Calculated properties

Compound	Space group	Functional	Result	expt.
TmHfN2	Fd-3m	r2SCAN meta-GGA	calculated density 12.53 g/cm3; energy above the lowest-energy combination of other phases -10 meV atom⁻¹; density of states at the Fermi level 0.20 per eV per atom	-
titanium gallium oxide Ti₂Ga₂O	P6₃/mmc, No. 194	r2SCAN meta-GGA	calculated density 5.97 g/cm3; cohesive energy (E_coh) 4.84 eV atom⁻¹; density of states at the Fermi level 0.526 per eV per atom	-
cesium uranium vanadium oxide CsUVO₆	P2₁/c, No. 14	r2SCAN meta-GGA	calculated density 5.42 g/cm3; energy above the lowest-energy combination of other phases -67 meV atom⁻¹; cohesive energy (E_coh) 6.04 eV atom⁻¹	density 5.51 g/cm³ (margaritasite)
strontium iridium silicide Sr₂IrSi	R3m, No. 160	r²SCAN+rVV10	calculated density 5.30 g/cm3; energy above the lowest-energy combination of other phases 17 meV atom⁻¹; cohesive energy (E_coh) 4.66 eV atom⁻¹; density of states at the Fermi level 0.81 per eV per atom	-
scandium hafnium indium nitride ScHf₂In₂N₂	R3̄m, No. 166	r2SCAN meta-GGA	calculated density 9.58 g/cm3; energy above the lowest-energy combination of other phases 109 meV atom⁻¹; cohesive energy (E_coh) 5.69 eV atom⁻¹; density of states at the Fermi level 0.37 per eV per atom	-
lithium calcium bromide Li₂CaBr₄	I4/mmm, No. 139	r²SCAN+rVV10	calculated density 3.48 g/cm3; cohesive energy (E_coh) 3.56 eV atom⁻¹	-
hafnium bismuth nitride Hf₂Bi₂N	R3̄m, No. 166	vdW-DF-cx	calculated density 12.48 g/cm3; energy above the lowest-energy combination of other phases 41 meV atom⁻¹; density of states at the Fermi level 0.49 per eV per atom	-
Ba14AcBi7In6O42	R-3	r²SCANh	calculated density 7.68 g/cm3; energy above the lowest-energy combination of other phases 8 meV atom⁻¹	-
magnesium cadmium oxide Mg₂CdO₃	P3̄m1, No. 164	r²SCAN+rVV10	calculated density 5.55 g/cm3; energy above the lowest-energy combination of other phases 55 meV atom⁻¹; cohesive energy (E_coh) 4.65 eV atom⁻¹	-
indium aluminum nitride InAl₄N₅	I4̄, No. 82	r2SCAN meta-GGA	calculated density 4.31 g/cm3; energy above the lowest-energy combination of other phases 43 meV atom⁻¹; cohesive energy (E_coh) 5.35 eV atom⁻¹	-
molybdenum nickel boride MoNi₁₀B₃	Fm3̄m, No. 225	r2SCAN meta-GGA	calculated density 8.54 g/cm3; energy above the lowest-energy combination of other phases 52 meV atom⁻¹; cohesive energy (E_coh) 5.23 eV atom⁻¹; density of states at the Fermi level 0.56 per eV per atom	-
KSrTiTaN₄	P4/nmm, No. 129	r2SCAN meta-GGA	calculated density 5.47 g/cm3; energy above the lowest-energy combination of other phases 91 meV atom⁻¹; cohesive energy (E_coh) 5.58 eV atom⁻¹; density of states at the Fermi level 0.13 per eV per atom	-
Be₄SeS₃	Pmn2₁, No. 31	r2SCAN meta-GGA	calculated density 2.90 g/cm3; energy above the lowest-energy combination of other phases 15 meV atom⁻¹; cohesive energy (E_coh) 4.46 eV atom⁻¹	-
cesium zinc tin sulfide Cs₂ZnSnS₄	C2, No. 5	r²SCAN+rVV10	calculated density 3.80 g/cm3; energy above the lowest-energy combination of other phases 24 meV atom⁻¹; cohesive energy (E_coh) 3.47 eV atom⁻¹	-
copper magnesium hafnium telluride Cu₂MgHfTe₄	P4̄2m, No. 111	r²SCAN+rVV10	calculated density 5.95 g/cm3; energy above the lowest-energy combination of other phases 78 meV atom⁻¹; cohesive energy (E_coh) 3.94 eV atom⁻¹	-
sodium magnesium aluminum phosphide NaMgAlP₂	P2₁/c, No. 14	r2SCAN meta-GGA	calculated density 2.19 g/cm3; energy above the lowest-energy combination of other phases -31 meV atom⁻¹; cohesive energy (E_coh) 3.42 eV atom⁻¹	-
In2Zr6C3S6	R-3	r2SCAN meta-GGA	calculated density 4.87 g/cm3; cohesive energy (E_coh) 5.97 eV atom⁻¹; density of states at the Fermi level 0.171 per eV per atom	-
calcium scandium oxide CaSc₄O₆	C2/m, No. 12	r2SCAN meta-GGA	calculated density 4.13 g/cm3; energy above the lowest-energy combination of other phases 33 meV atom⁻¹; cohesive energy (E_coh) 6.69 eV atom⁻¹; density of states at the Fermi level 0.16 per eV per atom	-
α-SnS	Pnma	rev-vdW-DF2	calculated density 5.09 g/cm3; energy above the lowest-energy combination of other phases -123 meV atom⁻¹	density 5.08 g/cm³ (288 to 298 K)
molybdenum chromium aluminum silicide MoCrAl₃Si	P4mm, No. 99	r2SCAN meta-GGA	calculated density 4.86 g/cm3; energy above the lowest-energy combination of other phases 127 meV atom⁻¹; cohesive energy (E_coh) 4.30 eV atom⁻¹; density of states at the Fermi level 0.46 per eV per atom	-
BaLaPd₄Ge₂Si₂	P4/mmm, No. 123	r2SCAN meta-GGA	calculated density 7.47 g/cm3; energy above the lowest-energy combination of other phases 33 meV atom⁻¹; cohesive energy (E_coh) 4.75 eV atom⁻¹; density of states at the Fermi level 0.52 per eV per atom	-
cesium sodium palladium telluride CsNaPdTe₂	Imm2, No. 44	r²SCAN+rVV10	calculated density 5.02 g/cm3; cohesive energy (E_coh) 3.06 eV atom⁻¹	-
Na₄Li₃Ag₂Mg₃Te₈	P1, No. 1	r2SCAN meta-GGA	calculated density 4.16 g/cm3; energy above the lowest-energy combination of other phases 33 meV atom⁻¹; cohesive energy (E_coh) 2.84 eV atom⁻¹	-
Tm2ZrNi2	Pnnm	r2SCAN meta-GGA	calculated density 8.94 g/cm3; energy above the lowest-energy combination of other phases 36 meV atom⁻¹; density of states at the Fermi level 0.94 per eV per atom	-